* IrTiHf2O8 in C2/m, biaxially strained by -1.5% in the (001) plane: r2SCAN net spin moment 0.08 μB per atom
* AuCuPt2Mn4 in C222: PBEsol net spin moment 0.03 μB per atom
* gadolinium aluminum garnet (Al5Gd3O12): HSE12s net spin moment 1.05 μB per atom
* Ga5OsU in P4/mmm, biaxially strained by +3% in the (100) plane: PBEsol net spin moment 0.00 μB per atom
* NiCaO2 in P4/mmm, under 8 GPa pressure: r2SCAN (remark: doubtful: the run may have ended in a false, metastable or unconverged electronic or spin state) net spin moment 0.09 μB per atom
* RhReSr2O6 in R-3: PBEsol net spin moment 0.07 μB per atom
* MnHgTe2 in P3m1: PBEsol+SOC (remark: not the ground state) net spin moment 1.23 μB per atom
* AlCo4Fe2Si in P4/nmm, at the lattice parameters of Fe2Co4AlGa: PBEsol net spin moment 1.32 μB per atom; vs observed: Co2FeAl0.5Si0.5 (alloy, Heusler, Fm-3m): saturation moment per atom = 1.38 μB (epitaxial film, SQUID magnetometry)
* IrNi3Ag4 in R3m: PBEsol net spin moment 0.17 μB per atom
* SnCoAu2 in F-43m: HSE06 net spin moment 0.48 μB per atom
* MnO4 in P2/m, spins alternating (010) planes: rev-vdW-DF2 net spin moment 0.00 μB per atom
* FeLa3O6 in Cmc21: r2SCAN net spin moment 0.50 μB per atom
* SnCo3Mn2 in P-3m1: r2SCAN net spin moment 1.55 μB per atom
* UPt in Cmcm: LDA (remark: doubtful: a label or description may not fit the structure that was computed) net spin moment 0.21 μB per atom; vs observed: saturation moment per atom = 0.1 μB (CrB type, approximate, magnetization)
* Co6BaAs2 in P4/mmm, biaxially strained by +2.4% in the (001) plane: LDA net spin moment 0.73 μB per atom
* B2 NiMn in Pm-3m, +1% biaxial strain in the (001) plane: r2SCAN net spin moment 2.42 μB per atom
* NiPdNa2O4 in P2/m, 120° magnetic spiral: AM05 net spin moment 0.00 μB per atom
* Al2Co4FeW in R-3m: r2SCAN net spin moment 1.00 μB per atom
* Y2Mn3RuSi4 in P-4m2: PBEsol net spin moment 0.58 μB per atom
* Pd5Co3 in P4/mmm, biaxially strained by +1.5% in the (001) plane: PBEsol net spin moment 0.93 μB per atom
* PtVS4 in P2/m: r2SCAN net spin moment 0.17 μB per atom
* AuCrTe4 in P2/m: HSE06 net spin moment 0.00 μB per atom
* AlB2-type CrB2, biaxially strained by +1% in the (0001) plane: LDA net spin moment 0.00 μB per atom
* In5MnLa in P4/mmm, biaxially strained by +0.5% in the (100) plane: WC net spin moment 0.40 μB per atom